crystal, space group, functional, electron band mass [m₀]
TlBrCl4, "C2/c, #15", r²SCAN+rVV10, 1.40
TlHgO, "C2/m, #12", r²SCAN+rVV10, 0.23